r2SCAN on r2SCAN+rVV10 geometries predicts that the adsorbed product of the step O-H* + O-Zr(NMe2)3* → (O)2Zr(NMe2)2* + HNMe2 (earlier: Zr(NMe2)4 binds at O-H and loses NMe2 as HNMe2) on hydroxylated monoclinic ZrO2(-111), with 4.5 bridging OH per nm² (coverage 0.75 per nm²) (remark: the product may have lower forms) has a shift of the vacuum level by the adsorbate (relative to the adsorbate-free surface) of -0.09 eV.
HSE06 ΔSCF on r2SCAN geometries gives an O atom (neighbours In at 2.12 Å (which has 5 O), In at 2.23 Å (6 O), In at 2.40 Å (6 O), In at 2.43 Å (6 O); 1.73 Å from the defect) at an O vacancy with one H 4.1 Å away (charge +1; as H on metal; the missing O was bonded to 4 In; the metals nearest to the vacant site are In at 2.2 Å, In at 2.3 Å, In at 2.5 Å, In at 2.7 Å and Zn at 2.9 Å) in amorphous In-Zn-O with In:Zn = 5:1 (remark: not checked against measurements; a learned potential made the glass; without the cell's charged background, about 0.2 eV higher per unit of positive charge) a core-level O 1s binding-energy shift (relative to its element's mean in the defect-free film) of 0.10 eV.